2H-MoSe2 (P63/mmc) with Ti on 4.17% of the Mo sites (6.7×10²⁰ cm⁻³), bulk layered crystal, periodic array of neutral dopants, at the undoped r2SCAN+rVV10 lattice, no spin-orbit coupling; r²SCAN on r²SCAN+rVV10 geometries (remark: the same calculation in HSE06 missed its lab check); optical mass for E ∥ c in the rigid-band model of the undoped crystal at matched hole density: 1.34 mₑ; optical mass m*_opt normal to c (undoped host, rigid bands, same hole concentration): 0.893 mₑ
first transition state in the aqueous cleavage of the Si-H bond of Si(SiH3)3-H (a cluster model of silicon) by HF, 6 further explicit waters, etchant at 1 mol/L, associative path; at this point: Si-F forms and 2 H transfers; B3LYP-D4/C-PCM; Si-H bond distance (bond to the leaving group): 1.498 Å; modulus of the imaginary frequency ωi: 541 1/cm; d(Si–F) of the forming bond: 1.921 Å; ∠(incoming group···central atom–leaving group): 85 °
BH₃ coadsorbed with acac on Ir(111) (acac preadsorbed at 1.9 nm⁻²), 1.61 nm² cell, acac: acetylacetonate; rev-vdW-DF2; Bader charge on the adsorbate (net): -0.03 e; work-function difference between the surface with and without the adsorbate: -0.07 eV; maximum harmonic vibrational wavenumber of the adsorbate: 1836 1/cm
hexagonal La2O3 [P-3m1], Ga on La's site; r²SCAN with HSE06 band edges (remark: r2SCAN misplaces the host's 4f levels; the host's gap may be too narrow); (0/2-) level relative to the valence band maximum: 4.00 eV; (0/2-) level's depth below the conduction band minimum: 1.28 eV
a free-standing (112) film of 8 cation layers cut from tetragonal (P42/nmc) HfO2, indexed on a 3.6 × 3.6 × 5.2 Å cell, with 1 × (O replaced by 2 Cl) on each face per 36 Å² cell; PBEsol on r²SCAN+rVV10 geometries (remark: not checked against measurements; the bare film is only metastable; it may have no barrier to the lower form; only metastable); reaction energy relative to the bare film per O replaced by 2 Cl, consuming HCl and releasing H₂O (negative if favorable): -2.635 eV
GaAl3P4 [P-43m], Be on Ga's site, an ordered alloy; HSE06 + a hydrogenic model with r²SCAN's band mass (remark: not checked against measurements); (0/-) level relative to the valence band maximum: 0.12 eV; (0/-) level's depth below the conduction band minimum: 2.19 eV
α-cristobalite SiO2(101) with 4.9 single silanols per nm², reaction O-GaMe2* + AcOH → O-GaMe(OAc)* + CH4 (co-reactant's ligand exchange; following O-H* + GaMe3 → O-GaMe2* + CH4; the grafted Ga is bonded to one O and one OH of the surface), 1.63 nm² cell; transition-state theory on r²SCAN+rVV10 (remark: this method missed its lab check on barriers); log10(kf/s⁻¹) at 400 °C starting from the adsorbed pre-reaction complex: 7.9
potassium interstitial in amorphous Cu₅₀Zr₅₀, initial guess: largest voids, structure relaxed, mean across sites; r²SCAN (remark: a learned potential made the glass); Bader partial charge of potassium at the transition state of the lowest-activation-energy hop: 0.51 e; Bader atomic volume of K at the saddle point of the lowest-barrier jump: 16.0 Å³; K magmom at the transition state of the easiest hop: 0 μ_B; minimum K–neighbour separation at the saddle point of the most facile hop: 2.73 Å
a-TiO₂, reaction Ti-O + HBr → Ti-Br + H-O of one molecule with one Ti-O bond, after reaction at a typical 1.77 Å bond between the Ti under attack (6 O neighbors) and the leaving O (2 Ti neighbors, bond angle 155°); r²SCAN+rVV10 (remark: a learned potential made the glass; other bonds change too; the molecule splits at another bond first; the attacked bond doesn't fully break); Ti–O distance (attacked atom to leaving atom): 1.98 Å; Ti(attacked)–Br(molecule) distance: 2.57 Å; separation between the incoming molecule's Br and the transferred H: 3.52 Å; distance between the leaving O and the transferred H: 1.00 Å
platinum dialuminide [Fm3̄m, No. 225], vanadium diffusing by the vacancy mechanism, substitutional on the Al site, paired with an Al vacancy, chemical potentials limited by the elemental phases or spontaneous vacancy formation, competing compounds neglected; optB86b-vdW on r²SCAN geometries (remark: the same calculation in r2SCAN missed its lab check; diffusion in real samples may be far faster); Q with thermal equilibrium vacancies (Pt-rich limit): 1.95 eV; Q with thermal equilibrium vacancies (Al-rich limit): 3.28 eV
Mo(211) + 1.0 Br/nm² (adsorbed on the bare surface), surface unit cell of 0.97 nm²; r²SCAN+rVV10 (remark: r2SCAN+rVV10's magnetism here may be an artefact); total number of ruptured back bonds in the cell: 0
a-In-Mg-O (In:Mg = 5:1) containing an H_i defect, sample #4 (145 atoms), Fermi level at the CBM, relative to ½H₂; HISS (remark: a learned potential made the glass; not checked against measurements); site-minimum formation energy, charge +1: -0.97 eV; most-stable-site formation energy (charge -1, only hydridic H counted at -1): 0.82 eV
ligand-exchange intermediate for HfHI₃(g) + BH₃(g) → HfH₂I₂(g) + BH₂I(g), singlet state, old and new bonds both present; ωB97X-D3(BJ); Hf-I internuclear distance for the bond broken in going from reactants to products: 2.83 Å; bond order (Mayer) of the Hf–I bond broken on going from reactants to products: 0.66; B-H internuclear distance for the bond broken in going from reactants to products: 1.24 Å; bond order (Mayer) of the B–H bond broken on going from reactants to products: 0.72; Hf–H distance (bond formed in the reaction): 2.15 Å; Hf-H MBO (bond formed on reaction): 0.24
scission of CHCCHCHCC* into CCHCHCC* and CH* on Al-terminated ZrAl₃ (110) in the D0₂₃ (ZrAl3-type) structure; RPBE//rev-vdW-DF2; Ea from the adsorbed reactant: 1.09 eV
solid Ti(C17H29)(C7H7) (C17H29 has SMILES CC(C)(C)c1cc(C(C)(C)C)[c-](C(C)(C)C)c1, C7H7 has SMILES C1=CC=C[CH-]C=C1), molecular crystal, space group P21/c, 4 formula units per primitive cell, hypothetical packing copied from the Zr analogue; rev-vdW-DF2; crystal density: 1.213 g/cm³; lattice parameter along the unique axis: 20.604 Å
a Si vacancy with added 4 H near the interface of SiO2 on the polar faces of 4H-SiC, 0.7 Å into the 4H-SiC from interface 1, the Si face, (0001), of 4H-SiC against SiO2; HSE (remark: one site in one model; the defect moves or rebonds away from this site; its depth differs with its charge); total spin moment in charge state +3: 1 μ_B; max. Hirshfeld spin per atom (C, q = +3): 0.51 μ_B
zincblende SiGe, Sb_Si-Fᵢ complex, an ordered alloy, charge 0, Cs symmetry, local vibrational mode: the 4th highest of 5 found about its light atoms, in a phonon gap; r²SCAN (remark: the defect has a further local mode, which wasn't calculated); fraction of the mode's kinetic energy localized on the defect's F atom: 0.49; mode KE fraction on one Si (1.84 Å from defect F): 0.16; fractional contribution of a nearby germanium atom to the kinetic energy of the mode (greater of 2 such contributions): 0.11; modal KE fraction (nearby Ge, lower value of 2): 0.09; angle between ⟨100⟩ and the displacement of the defect F atom: 11 °
amorphous phase of In-Ga-Zn-O with 4:1:1 cation stoichiometry, In atom (bonded to 5 O; to 6 O without the defect; 2.43 Å from the defect) at an O vacancy (charge 0; the missing O was bonded to 2 In, 1 Ga and 1 Zn; nearest metals Zn at 1.7 Å, Ga at 1.7 Å, In at 2.4 Å, In at 2.4 Å and Ga at 3.3 Å); r²SCAN (remark: not checked against measurements; a learned potential made the glass; with the core hole its sign may differ); In 1s BE shift (initial state only) vs. mean In BE of the defect-free film: 0.39 eV; initial-state ΔBE(In 1s) vs. the same atom without the defect: 0.27 eV
amorphous indium zinc oxide with an atomic In:Zn ratio of 5:1, In atom (bonded to 6 O; 3.55 Å from the defect) at an O vacancy holding one H (charge +1; as H on metal; the missing O was bonded to 3 In; nearest metals In at 2.0 Å, In at 2.0 Å, In at 2.2 Å, Zn at 3.3 Å and In at 3.6 Å); r²SCAN (remark: not checked against measurements; a learned potential made the glass; without the cell's charged background, about 0.2 eV higher per unit of positive charge; with the core hole its sign may differ); In 1s BE shift (initial state only) vs. mean In BE of the defect-free film: 0.14 eV; initial-state ΔBE(In 1s) vs. the same atom without the defect: 0.11 eV
cubic boron nitride, Co_B defect, neutral charge state, spin moment 2 μB, defect density 1×10²⁰ cm⁻³; PBEsol (partly with r²SCAN force constants) + T-matrix and Boltzmann transport (remark: the same calculation in r2SCAN missed its lab check; leaves out scattering by the defect's spin or reorientation; rough, as its electronic state depends on the k-points; the force constants are rough; sensitive to a small gap between the defect's levels); mean inverse phonon lifetime at 3 THz from the defect mass difference alone: 0.42 ns⁻¹; mean inverse phonon lifetime at 4 THz from the defect mass difference alone: 1.6 ns⁻¹; mean inverse phonon lifetime at 6 THz from the defect mass difference alone: 16 ns⁻¹; mean inverse phonon lifetime at 8 THz from the defect mass difference alone: 170 ns⁻¹; mean inverse phonon lifetime at 12 THz from the defect mass difference alone: 130 ns⁻¹; mean inverse phonon lifetime at 16 THz from the defect mass difference alone: 70 ns⁻¹
amorphous In-Ga-Zn oxide (In:Ga:Zn = 1:4:1), O atom (neighbours Ga at 1.86 Å (which has 4 O), Ga at 1.97 Å (5 O), In at 2.06 Å (5 O)), defect-free, quenched sample 3, 1 eV broadening, energy scale calibrated to ZnO's measured peak; LAK with a full core hole on r²SCAN geometries (remark: not checked against measurements; a learned potential made the glass); O K-edge XAS peak cross-section (1st of 2 peaks): 1.16 Mb; O K-edge XANES peak height (absolute cross section, 2nd of 2 peaks): 0.43 Mb
w-aluminum nitride, Be_Al-Hf_Al complex, charge -1, spin 1/2, about C1 symmetry, nucleus: N with 4 Al at 1.87 to 1.90 Å, 3.5 Å from the atom with the most spin; HSE; isotropic part of the nitrogen-14 hyperfine tensor: 18.2 MHz; ¹⁴N dipolar HFCC A_dip (A∥ = A_iso + 2A_dip): 1.25 MHz; CQ(¹⁴N): -0.11 MHz; ηQ: 0.85; N↑ − N↓ in the atom's Voronoi cell: 0.036 electrons; Ns↑ − Ns↓ in the atom's PAW sphere: 0.006 electrons
amorphous indium gallium oxide with an atomic In:Ga ratio of 2:1, O atom (bonded to 3 In and 1 Ga at 1.89 to 2.60 Å), pristine structure from quench run 5; LAK on r²SCAN geometries (remark: such values missed their lab check; a learned potential made the glass); ¹⁷O NMR quadrupolar coupling parameter C_Q: 4.29 MHz
gaseous NbF5(NMe3)⁻, doublet, anion of: pentafluoro(trimethylamine)niobium; ωB97X-D3(BJ); shortest distance from the central niobium atom to a ligand fluorine atom: 1.922 Å; max. central atom-ligand distance d(Nb-F): 2.002 Å; r(Nb-N): 2.421 Å; smallest F–Nb–F bond angle: 89 °; widest F–Nb–F angle: 175 °; smallest angle subtended at niobium by its fluorine and nitrogen neighbours: 78 °